In-Ga-Zn oxide (amorphous, 3:1:1 metal atomic ratio), O atom (bonded to 2 In and 1 Ga; 3.00 Å from the defect) at an O vacancy (charge +2; the missing O was bonded to 3 In; nearest metals In at 2.6 Å, In at 2.6 Å, In at 2.7 Å, In at 3.1 Å and In at 3.5 Å) by DFT-r2SCAN (remark: such values missed their lab check; a learned potential made the glass) => ¹⁷O C_Q 4.72 MHz, quadrupole asymmetry parameter η 0.40
bare Mo(110) slab, C atom (in C3H9Si; bonded to 3 H and Si) of the adsorbed product of the step SiMe3(NMe2) → SiMe3* + NMe2*, adsorption density 0.89 nm⁻² by PBEsol ΔSCF on r2SCAN+rVV10 geometries (remark: not checked against measurements; the product may have lower forms) => C 1s core-electron binding energy shift (ΔCEBE) from C with 3 H and one Si as bonded neighbours in an isolated DMATMS molecule, adsorbate-free work function added -1.05 eV
rock salt-type Al₀.₇₅Sc₀.₂₅N:Y (8.33% of cations), σ = 0, single SQS configuration, Al₃₂Sc₁₂Y₄N₄₈ by DFT-r2SCAN (remark: the same calculation in r2SCAN+rVV10 missed its lab check) => energy relative to the wurtzite phase 228.5 meV per formula unit
β-Si₃N₄(0001) (6.0 NH₂/nm², 6.0 NH/nm²), N atom (in C6H23HfN6Ti; bonded to 2 H, Hf and Ti) of the adsorbed product of the step Hf-N-H* + Ti(NMe2)4 → Hf-N-Ti(NMe2)3* + HNMe2 (earlier: HfCl4 binds at N-H and loses Cl as HCl, then NH3 replaces the grafted group's Cl with NH2, releasing HCl (three times)), adsorption density 0.67 nm⁻² by r2SCAN+rVV10 (remark: the product may have lower forms) => bond distance R(N–H) 1.01 angstrom, bond distance R(N–Hf) 2.18 angstrom, bond distance R(N–Ti) 2.38 angstrom, height relative to the topmost heavy atom of the surface before adsorption 2.5 angstrom
gas-phase oxidative addition IrCp(CO) + CH3OH → IrH(CH3O)Cp(CO) by transition-state theory with Eckart tunneling on r2SCAN-D4//ωB97X-D3(BJ) (remark: the same calculation in ωB97M-V missed its lab check on rates; needs a change of spin, so may be far slower; overstated, as the saddle lies below the reactants; may be far slower at low pressure; a path in another spin may be far faster; strong spin-orbit coupling is left out) => base-10 logarithm of the bimolecular rate constant in cm³ molecule⁻¹ s⁻¹ for the singlet path at 100 °C in the high-pressure limit -9.5, base-10 logarithm of the bimolecular rate constant in cm³ molecule⁻¹ s⁻¹ for the singlet path at 200 °C in the high-pressure limit -10.1, base-10 logarithm of the bimolecular rate constant in cm³ molecule⁻¹ s⁻¹ for the singlet path at 300 °C in the high-pressure limit -10.9, base-10 logarithm of the bimolecular rate constant in cm³ molecule⁻¹ s⁻¹ for the singlet path at 400 °C in the high-pressure limit -11.5
gaseous InMe(SiH3), name: methyl(silyl)indium by binary-encounter-Bethe (BEB) theory on Hartree-Fock orbitals with an ωB97M-V threshold (remark: not checked against measurements) => electron-impact ionization rate constant (Maxwellian EEDF, Te = 2 eV) 1e-15 m³/s, electron-impact ionization rate constant (Maxwellian EEDF, Te = 3 eV) 5.3e-15 m³/s, electron-impact ionization rate constant (Maxwellian EEDF, Te = 5 eV) 2.5e-14 m³/s, electron-impact ionization rate constant (Maxwellian EEDF, Te = 10 eV) 1e-13 m³/s
free pair of neutral beryllium and indium atoms, for the lowest-energy unrestricted determinant found by scalar-relativistic CCSD(T) (remark: unlike r2SCAN's) => net number of unpaired spins at a separation of 1.8 Å 1
amorphous InZnO_x (In/Zn = 1/3), O atom (bonded to 4 Zn; 2.66 Å from the defect) at interstitial H (charge -1; as H on metal; nearest metals Zn at 1.7 Å, Zn at 1.7 Å, In at 2.6 Å, Zn at 2.8 Å and Zn at 3.0 Å) by LAK on r2SCAN geometries (remark: such values missed their lab check; a learned potential made the glass; usually not the lowest form at this charge; includes a lasting rearrangement of the glass) => ¹⁷O C_Q 2.36 MHz
amorphous InGaZnO4 (cooled at 270 K/ps), O atom (bonded to 3 In and 1 Zn; 2.61 Å from the defect) at an O vacancy (charge 0; the missing O was bonded to 1 In and 2 Ga; nearest metals Ga at 1.4 Å, Ga at 1.5 Å, In at 2.3 Å, In at 3.3 Å and In at 3.7 Å) by DFT-r2SCAN (remark: such values missed their lab check; a learned potential made the glass; includes a lasting rearrangement of the glass) => ¹⁷O C_Q -2.60 MHz, quadrupole asymmetry parameter η 0.40
gas-phase dissociative ionization e⁻ + InCl2(StBu) → InCl2⁺ + StBu + 2 e⁻ by PBE0-D3(BJ)//ωB97X-D3(BJ) (remark: not checked against measurements) => 0 K thermochemical threshold energy 10.99 eV
HCOOH at the H-terminated 4H-SiC(0001) surface, one H atom per topmost Si, molecularly adsorbed at 1.02 per nm² by r2SCAN+rVV10 => total Bader charge summed over the adsorbate atoms, net of nuclear charge -0.02 e, vacuum level shift ΔE_vac due to adsorption -0.02 eV
gas-phase reaction Si(NEt2)(OMe)3 → SiH(OMe)3 + EtN=CHMe by transition-state theory on ωB97M(2)//PBE0-D3(BJ) (remark: not checked against measurements) => log10 of the high-pressure-limit rate constant in s⁻¹ at 200 °C -21.5, log10 of the high-pressure-limit rate constant in s⁻¹ at 300 °C -15.5, log10 of the high-pressure-limit rate constant in s⁻¹ at 400 °C -11.2
the aqueous cleavage of the Si-O bond of Si(OH)2F-OSi(OH)3 (a cluster model of SiO2) by HF2⁻, 3 further explicit waters, etchant at 1 mol/L, associative path by LC-ωPBE-D3(BJ)/SMD//B3LYP-D4 (remark: this method missed its lab check) => Gibbs energy change ΔG for forming the prereaction complex from the separated reactants at 25 °C -3.0 kJ/mol, free energy of TS1 (Si–F formation with H transfer) relative to the isolated reactants at 25 °C 22.8 kJ/mol, relative Gibbs energy of intermediate 1 (adduct, 25 °C, separated reactants = 0) 2.8 kJ/mol, relative Gibbs energy of the adduct INT2 (25 °C, separated reactants as zero) 28.7 kJ/mol, free energy of the third transition state (Si-O bond breaking) with respect to the isolated reactants at 25 °C 42.6 kJ/mol, ΔG of the product complex vs. separated reactants (25 °C) -3.9 kJ/mol
elementary step (CH₃)₂NNH₂* → CH₃N(CH₃)NH* + H* at the Hf/N-terminated (100) surface of HfN by harmonic transition-state theory on r2SCAN+rVV10//rev-vdW-DF2 (remark: the same calculation in rev-vdW-DF2 missed its lab check on barriers; the program warned about an electronic state; the barrier may be too low, as DFT didn't follow the whole path) => log10 of the forward rate constant in s⁻¹ at 200 °C 8.0, log10 of the forward rate constant in s⁻¹ at 300 °C 8.8, log10 of the forward rate constant in s⁻¹ at 400 °C 9.4, log10 of the reverse rate constant in s⁻¹ at 300 °C, per site at unit coverages -3.2, log10 of the reactive uptake coefficient per gas-surface collision at T = 300 °C 0.0
InAl7N8 (Cm), Sn on Al's site, an ordered alloy, on the 2a site with 4 N neighbours at a mean 1.91 Å by DFT-HSE06 => shortest Sn–N bond length, q = +1 2.02 angstrom, off-centre displacement of the Sn atom at charge +1 0.00 angstrom, shortest Sn–N bond length, q = -1 2.15 angstrom, off-centre displacement of the Sn atom at charge -1 0.16 angstrom
oxygen-deficient antipolar Pbca ZrO₂ with cation fractions of 12.5% Y and 6.25% Ti compensated by vacancies at 3.12% of the oxygen positions, σ = 0, single SQS configuration, Zr₂₆Y₄Ti₂O₆₂ by r2SCAN+rVV10 (remark: not checked against measurements) => theoretical E_gap (counting any defect levels) 3.22 eV